The (11-20) face of C1 Ge6 Si1 in R3m (film thickness 3.8 Å) was studied in DFT-r2SCAN, where its IP equals 5.02 eV.

The (010) surface of In2Ga2STe5 in Cm (4.2 Å film) was studied in DFT-PBEsol, where its IP equals 5.59 eV.

The (11-20) face of Al1 In4 N3 P2 in R3m (film thickness 3.7 Å) was studied in DFT-PBEsol, where its IP equals 5.27 eV.

The (010) face of Cd1 Se3 Te2 Zn4 in Imm2 (film thickness 4.2 Å) was studied in DFT-r2SCAN, where its IP equals 5.31 eV.

The (11-20) face of Ce2 N2 Se1 in P-3m1 (film thickness 3.9 Å) was studied in HSE12, where its IP equals 5.24 eV.

The (110) face of Ir1 Ni1 O4 in I41md (film thickness 8.8 Å) was studied in DFT-HSE06 (remark: doubtful), where its IP equals 7.15 eV.

A sheet of Hf2TiS5Se was studied in sX-LDA, where its IP equals 6.64 eV.

A freestanding sheet of Hf2 S6 Sn1 in P-31m (3-layer slab) was studied in HSE12s, where its IP equals 7.35 eV.

A freestanding sheet of Hf3 S5 Te1 in P31m (2-layer slab) was studied in DFT (LDA) (remark: doubtful), where its IP equals 5.99 eV.

Within DFT (LDA), a freestanding sheet of Br1 Ca1 O1 in C2/m (2-layer slab) is found to have an IP of 7.97 eV.

Within optB86b-vdW, the (100) face of Cd1 Mg2 S2 Se1 in Cmc21 (film thickness 18.5 Å) is found to have an IP of 6.23 eV.

Within DFT-HSE06, a freestanding sheet of Cl6 Mg2 Mn1 in C2/m (2-layer slab) is found to have an IP of 7.86 eV.

Within DFT-r2SCAN, the (11-20) surface of Sc2Te3 in R-3 (10.6 Å film) is found to have an IP of 5.74 eV.

Within DFT-HSE06, the (11-20) surface of MgZn3S3Se in P3m1 (3.9 Å film) is found to have an IP of 6.92 eV.

The (010) face of I1 S2 Sb1 Sr1 in P21/m (film thickness 7.9 Å) was studied in HISS, where its IP equals 5.72 eV.

Within DFT-r2SCAN, the (100) surface of Sn4GeTe5 in I4 (19.7 Å film) is found to have an IP of 4.52 eV.

Within r²SCAN+rVV10, the (010) surface of Cu2CdGeSe4 in Pmn21 (13.7 Å film) is found to have an IP of 5.14 eV.

Within DFT-HSE06, the (001) face of O4 Ti1 W1 in P21 (film thickness 10.1 Å) is found to have an IP of 6.25 eV.

The (001) face of Ag1 Cl1 Cs2 in Cmcm (film thickness 4.9 Å) was studied in AM05, where its IP equals 1.85 eV.

Within r²SCAN+SOC, the (11-20) surface of KIrS2 in R3m (12.9 Å film) is found to have an IP of 3.38 eV.

The (001) face of Cd1 Pb4 S5 in I4/m (film thickness 8.8 Å) was studied in DFT-r2SCAN, where its IP equals 4.80 eV.

Within DFT (LDA), a (100) slab of K2 Na1 Nb1 Se4 (thickness ≈ 12 Å, indices referred to the ordered cell, S substituted for the outermost Se) is found to have an IP of 5.71 eV.

The (10-10) surface of MgCN2 in R-3m (5.6 Å film) was studied in DFT-r2SCAN (remark: doubtful: the cells may differ in a second way, such as a distortion that only some of them made, so their differences needn't come from the stated change), where its IP equals 5.37 eV.

Within DFT-r2SCAN, a (010) slab of Bi5 Sb7 (thickness ≈ 13 Å, indexed as {11-20} in the underlying hexagonal cell, P substituted for the outermost Sb) is found to have an IP of 4.62 eV.

Within HSE06+D3, a freestanding sheet of Ge1 S1 Se1 in Pmm2 (2-layer slab) (remark: doubtful) is found to have an IP of 4.80 eV.

Within DFT-r2SCAN, the (001) surface of Ba3Si2As4 in C2/c (9.7 Å film) is found to have an IP of 3.84 eV.

Within DFT-PBEsol, the (100) surface of RbMoPO5Cl in P4/nmm (9.7 Å film) is found to have an IP of 4.92 eV.

A (100) slab of Ge3 N4 O3 Y2 (~8 Å thick, indexed on the ordered crystal's axes) was studied in DFT-r2SCAN, where its IP equals 4.76 eV.

Within r²SCAN+D3(BJ)-ATM, a freestanding sheet of Pt3 Se4 Te2 in Cm (1-layer) (remark: doubtful) is found to have an IP of 5.15 eV.

Within rev-vdW-DF2, the (110) face of Ba4 Br4 Ge1 in C2/m (film thickness 13.5 Å) is found to have an IP of 3.10 eV.

Within DFT-PBEsol, a freestanding sheet of P1 S9 Te2 Zr6 (pair arrangement: intermediate) is found to have an IP of 5.67 eV.

The (100) face of Hg3 Te4 Zn1 in I-42m (film thickness 6.4 Å) was studied in DFT-HSE06 (remark: doubtful: the cells may differ in a second way, such as a distortion that only some of them made, so their differences needn't come from the stated change), where its IP equals 5.92 eV.